[HSE06 on r2SCAN geometries] a-InGaZnO4 (cooling rate 270 K/ps), O atom (bonded to 2 In and 1 Ga; 3.62 Å from the defect) at interstitial H (charge +1; as a hydroxyl; nearest metals Ga at 2.6 Å, Zn at 2.7 Å, In at 2.7 Å, In at 3.0 Å and In at 3.0 Å) (remark: such values missed their lab check; a learned potential made the glass; includes a lasting rearrangement of the glass): oxygen-17 quadrupolar coupling C_Q = 5.96 MHz